Calculated properties

Formula	Space group	Theory	Result
As1 Bi1 Sc4 Se2	P2/m	r²SCAN	ε″ (interband, 3 eV) 10; ε″ (interband, 5 eV) 8.1
Mg8Rh2Zn	C2/m	r²SCAN	ε″ (interband, 3 eV) 11; ε″ (interband, 5 eV) 3.7
Ag3 Au2 Mg1	Cmmm	r²SCAN	ε″ (interband, 0.5 eV) 110; ε″ (interband, 0.75 eV) 51; ε″ (interband, 1 eV) 19; ε″ (interband, 1.25 eV) 9.7; ε″ (interband, 1.5 eV) 6.0; ε″ (interband, 2 eV) 4.1
Y6CuAu5	Cmmm	r²SCAN	ε″ (interband, 0.5 eV) 63; ε″ (interband, 0.75 eV) 49; ε″ (interband, 1 eV) 28; ε″ (interband, 1.25 eV) 12; ε″ (interband, 1.5 eV) 6.1; ε″ (interband, 2 eV) 5.1
Ga5 In1 Mg7	Imm2	r²SCAN	ε″ (interband, 0.5 eV) 228; ε″ (interband, 0.75 eV) 120; ε″ (interband, 1 eV) 74; ε″ (interband, 1.25 eV) 50; ε″ (interband, 1.5 eV) 35; ε″ (interband, 2 eV) 18
La2Pd9In	Cmmm	r²SCAN	ε″ (interband, 0.5 eV) 43; ε″ (interband, 0.75 eV) 35; ε″ (interband, 1 eV) 38; ε″ (interband, 1.25 eV) 35; ε″ (interband, 1.5 eV) 29; ε″ (interband, 2 eV) 22
Ba2 Ge1 N2	Cmce	r²SCAN	ε″ (interband, 0.5 eV) 8.1; ε″ (interband, 0.75 eV) 3.2; ε″ (interband, 1 eV) 1.1; ε″ (interband, 1.25 eV) 1.5; ε″ (interband, 1.5 eV) 2.4; ε″ (interband, 2 eV) 3.0
Al7 Ga5	C2/m	r²SCAN	ε″ (interband, 3 eV) 4.0; ε″ (interband, 5 eV) 0.83
Hf1 In2 Ti1	P4/mmm	r²SCAN	ε″ (interband, 0.5 eV) 46; ε″ (interband, 0.75 eV) 33; ε″ (interband, 1 eV) 31; ε″ (interband, 1.25 eV) 25; ε″ (interband, 1.5 eV) 21; ε″ (interband, 2 eV) 16
Ir3 La2 Pd1 Sb4	P-4m2	r²SCAN	ε″ (interband, 3 eV) 10; ε″ (interband, 5 eV) 8.0
Ge2 Ir1 Ni1	P2₁/m	r²SCAN	ε″ (interband, 3 eV) 15; ε″ (interband, 5 eV) 13
Sr2CuZn4Si3	P-4m2	r²SCAN	ε″ (interband, 3 eV) 16; ε″ (interband, 5 eV) 7.8
ZrAl	P4/mmm	r²SCAN	ε″ (interband, 3 eV) 15; ε″ (interband, 5 eV) 9.7
Ag2 Mg8 Rh1	C2/m	r²SCAN	ε″ (interband, 0.5 eV) 95; ε″ (interband, 0.75 eV) 54; ε″ (interband, 1 eV) 37; ε″ (interband, 1.25 eV) 22; ε″ (interband, 1.5 eV) 16; ε″ (interband, 2 eV) 18
Bi1 Pd3	Pmma	r²SCAN	ε″ (interband, 0.5 eV) 87; ε″ (interband, 0.75 eV) 65; ε″ (interband, 1 eV) 50; ε″ (interband, 1.25 eV) 39; ε″ (interband, 1.5 eV) 29; ε″ (interband, 2 eV) 22
Ag9 In2 Mg1	P4/mmm	r²SCAN	ε″ (interband, 3 eV) 6.7; ε″ (interband, 5 eV) 3.4
N5 Sc6	C2/m	r²SCAN	ε″ (interband, 0.5 eV) 11; ε″ (interband, 0.75 eV) 9.3; ε″ (interband, 1 eV) 10; ε″ (interband, 1.25 eV) 7.7; ε″ (interband, 1.5 eV) 5.8; ε″ (interband, 2 eV) 4.4
Al6 Cu2 Ni1	Immm	r²SCAN	ε″ (interband, 0.5 eV) 44; ε″ (interband, 0.75 eV) 18; ε″ (interband, 1 eV) 7.4; ε″ (interband, 1.25 eV) 4.6; ε″ (interband, 1.5 eV) 3.0; ε″ (interband, 2 eV) 2.4
Bi2 Cu1	C2/m	r²SCAN+rVV10	ε″ (interband, 0.5 eV) 83; ε″ (interband, 0.75 eV) 73; ε″ (interband, 1 eV) 51; ε″ (interband, 1.25 eV) 42; ε″ (interband, 1.5 eV) 42; ε″ (interband, 2 eV) 31
In2 Pd3 Pt1	Cmmm	r²SCAN	ε″ (interband, 0.5 eV) 42; ε″ (interband, 0.75 eV) 45; ε″ (interband, 1 eV) 42; ε″ (interband, 1.25 eV) 32; ε″ (interband, 1.5 eV) 23; ε″ (interband, 2 eV) 19
Al1 Au2 Cu2 Mg1 Sc2	P-4m2	r²SCAN	ε″ (interband, 0.5 eV) 51; ε″ (interband, 0.75 eV) 52; ε″ (interband, 1 eV) 39; ε″ (interband, 1.25 eV) 24; ε″ (interband, 1.5 eV) 16; ε″ (interband, 2 eV) 8.8
Au2ZrGa	I4/mmm	r²SCAN	ε″ (interband, 0.5 eV) 30; ε″ (interband, 0.75 eV) 35; ε″ (interband, 1 eV) 38; ε″ (interband, 1.25 eV) 35; ε″ (interband, 1.5 eV) 31; ε″ (interband, 2 eV) 23
C1 Pd1 Ti2	Cmcm	r²SCAN	ε″ (interband, 3 eV) 16; ε″ (interband, 5 eV) 9.1
Hf4 S8 Sc1	R-3m	r²SCAN	ε″ (interband, 0.5 eV) 6.7; ε″ (interband, 0.75 eV) 5.5; ε″ (interband, 1 eV) 4.2; ε″ (interband, 1.25 eV) 1.8; ε″ (interband, 1.5 eV) 3.8; ε″ (interband, 2 eV) 1.8